DFT results

When a Zn atom (bonded to 2 O at 1.95 to 1.97 Å and 1 Ga at 2.40 Å; 1.6 Å from the defect's centre; 0.6 Å into the amorphous InGaZn4O7 from the interface) at an O vacancy (charge 0; 2.0 Å into the amorphous InGaZn4O7 from the interface) in a stack of amorphous HfO2 on amorphous InGaZn4O7 is calculated with HSE06 (remark: one small model of the interface; includes a wider rearrangement of the stack; atoms move off their sites), the ground-state Zn partial charge from intrinsic atomic orbitals is 1.23 e.